First-principles data

When the removal of one surface atom as GaF3(g) on GaN(0001) at 3 F per 4 top-layer Ga, in which 2.9 N atoms per nm² have each been replaced by 3 F (1.05 nm² surface cell) is calculated with r²SCAN+rVV10 (remark: not checked against measurements; a rebuilt layer, which a real surface needn't reach; an upper bound; the polar slab has an unscreened field), the removal energy (at the easiest site found, with any ligands taken from the surface) is 2.23 eV.
When the removal of one surface atom as AuCl3(g) on initially clean Au(111) after adsorption of 13.7 Cl atoms per nm² (0.87 nm² surface cell) is calculated with RPBE//r²SCAN+rVV10 (remark: not checked against measurements; a rebuilt layer, which a real surface needn't reach; an upper bound), the removal energy (at the easiest site found, with any ligands taken from the surface) is 0.32 eV.
When the removal of one surface atom as ZnCl2(g) on InGaZnO4 (amorphous, initially bare) after 2-for-1 substitution of Cl for O at 6.0 O sites per square nanometer (1.16 nm² surface cell) is calculated with rev-vdW-DF2//r²SCAN+rVV10 (remark: not checked against measurements; a rebuilt layer, which a real surface needn't reach; an upper bound; one patch of a glass that a learned potential made), the removal energy (at the easiest site found, with any ligands taken from the surface) is 1.96 eV.
When the removal of one surface atom as Ru(g) on initially clean Ru(10-10) after adsorption of 1.1 Br atoms per nm² (0.92 nm² surface cell) is calculated with rev-vdW-DF2//r²SCAN+rVV10 (remark: not checked against measurements; an upper bound; its electronic state is in doubt; r2SCAN+rVV10's magnetism here may be an artefact), the removal energy (at the easiest site found, with any ligands taken from the surface) is 8.35 eV.
When the removal of one surface atom as H2O(g) on rearranged form of amorphous SiO2 with OH, after adsorbing 5.5 HF per nm² (1.45 nm² cell) is calculated with r²SCAN+rVV10 (remark: not checked against measurements; a rebuilt layer, which a real surface needn't reach; an upper bound; one patch of a glass that a learned potential made), the removal energy (at the easiest site found, with any ligands taken from the surface) is 0.64 eV.
We ran RPBE//r²SCAN+rVV10 on the removal of one surface atom as SiI3(g) on I-adsorbed Si(100) (θ = 13.5 I/nm², clean starting surface: p(2×2), buckled dimers) (1.18 nm² surface cell) (remark: not checked against measurements; a rebuilt layer, which a real surface needn't reach; an upper bound) and found that its removal energy (at the easiest site found, with any ligands taken from the surface) is -0.71 eV.
We ran rev-vdW-DF2//r²SCAN+rVV10 on the removal of one surface atom as AlF3(g) on AlN(10-10) terminated by one NH2 per top Al and one H per top N, loaded with 8.6 HF/nm² (0.93 nm² surface cell) (remark: not checked against measurements; a rebuilt layer, which a real surface needn't reach; an upper bound) and found that its removal energy (at the easiest site found, with any ligands taken from the surface) is 4.11 eV.
When the removal of one surface atom as GeH(g) on Ge(100)-(2×1), with one OH and one H on each dimer, and every OH on the same side of the row (1.28 nm² cell) is calculated with rev-vdW-DF2//r²SCAN+rVV10 (remark: not checked against measurements; an upper bound), the removal energy (at the easiest site found, with any ligands taken from the surface) is 4.88 eV.